Compound & Symmetry & System & Theory & Distance from the Nb atom to its nearest neighbour, P (charge +2) [Å] & Displacement of the Nb atom from the lattice site (charge +2) [Å] & Distance from the Nb atom to its nearest neighbour, P (charge +1) [Å] & Displacement of the Nb atom from the lattice site (charge +1) [Å] & Distance from the Nb atom to its nearest neighbour, P (charge 0) [Å] & Displacement of the Nb atom from the lattice site (charge 0) [Å] \\
\hline
zinc blende GaP & F-43m, No. 216 & Nb-on-Ga substitution (Nb_{Ga}) & r2SCAN & 2.41 & 0.11 & 2.44 & 0.10 & 2.44 & 0.06 \\